DFT results

zinc-blende gallium phosphide, vacancy on the gallium sublattice (V_Ga), charge -2, spin 1/2, about C3v symmetry, nucleus: Ga with 4 P at 2.36 to 2.39 Å, 2.36 Å from the atom with the most spin, mean of 3 alike; r2SCAN on HSE06 geometries (remark: the isotropic part lacks core polarization; in a test radical the isotropic part was over 25% off the all-electron value); isotropic hf interaction constant a of ⁶⁹Ga -35.5 MHz; anisotropic part (A∥ − a_iso)/2 of the ⁶⁹Ga hyperfine interaction 2.08 MHz
wurtzite GaN (P63mc), Li on Ga's site, charge +1, spin 3/2, about Cs symmetry, nucleus: Ga with 4 N at 1.93 to 1.96 Å, 1.96 Å from the atom with the most spin, mean of 2 alike; HSE06 hybrid DFT (remark: a lower, rearranged state exists; the ground state is unsure; the isotropic part lacks core polarization); isotropic hf interaction constant a of ⁶⁹Ga -33.7 MHz; anisotropic part (A∥ − a_iso)/2 of the ⁶⁹Ga hyperfine interaction 0.66 MHz
monoclinic gallium oxide, carbon in an interstitial position (C_i), charge +3, spin 1/2, about Cs symmetry, nucleus: Ga with 4 O at 1.79 to 1.97 Å, 2.4 Å from the atom with the most spin, mean of 2 alike; HSE06 hybrid DFT (remark: this charge is never the stable one; the isotropic part lacks core polarization); isotropic hf interaction constant a of ⁶⁹Ga -46.7 MHz; anisotropic part (A∥ − a_iso)/2 of the ⁶⁹Ga hyperfine interaction 3.90 MHz
InGaZnO4 (P2/m), Li on Zn's site next to N on O's site, Ga and Zn ordered in rows, charge +1, spin 1/2, on the O site with 2 Ga and 2 Zn at a mean 2.03 Å, about C1 symmetry, nucleus: Ga with 3 O at 1.82 to 1.84 Å and 1 N at 1.90 Å, 1.9 Å from the atom with the most spin; DD-PBE0 on HSE06 geometries (remark: this charge is never the stable one; the isotropic part lacks core polarization); isotropic hf interaction constant a of ⁶⁹Ga -56.6 MHz; anisotropic part (A∥ − a_iso)/2 of the ⁶⁹Ga hyperfine interaction 2.77 MHz
cubic gallium arsenide, substitutional nitrogen impurity at the arsenic site neighboring a vacancy on the gallium sublattice (N_As–V_Ga), charge -2, spin 1/2, about C1 symmetry, nucleus: Ga with 4 As at 2.46 to 2.50 Å, 2.47 Å from the atom with the most spin; HSE06 hybrid DFT (remark: the isotropic part lacks core polarization); isotropic hf interaction constant a of ⁶⁹Ga 24.1 MHz; anisotropic part (A∥ − a_iso)/2 of the ⁶⁹Ga hyperfine interaction 11.0 MHz
α-quartz silica (P3_221, trigonal), substitutional gallium impurity at the silicon site (Ga_Si), charge +1, spin 1, about C1 symmetry, nucleus: Ga with 4 O at 1.74 to 1.93 Å, part of the defect, 1.89 Å from the atom with the most spin; DD-PBE0 on HSE06 geometries (remark: HSE06, which gave the structure, may spread the hole too far; the isotropic part lacks core polarization); isotropic hf interaction constant a of ⁶⁹Ga -72.3 MHz; anisotropic part (A∥ − a_iso)/2 of the ⁶⁹Ga hyperfine interaction 1.04 MHz